PBEsol ΔSCF on r2SCAN+rVV10 geometries predicts that a surface Zn atom (bonded to 3 O, and to S of the adsorbate; 1.4 Å below the adsorbate-free surface's top heavy atom) beside intact adsorbed H2S on hydroxylated wurtzite ZnO(0001) (5.6 bridging OH/nm²) (adsorption density 0.92 nm⁻²) (remark: its lab check passed, but had no case like this; the slab has an unscreened polarization field; the slab's own field lowers the top's lines by roughly 0.2 eV against the substrate's; its calibration, in a metal, may not carry over; at best metastable, as a reacted form is lower; a bond of the surface opens) has a Zn 2p3/2 core ionization energy (relative to the vacuum level of the surface with no adsorbate, calibrated using one experimental peak) of 1024.49 eV.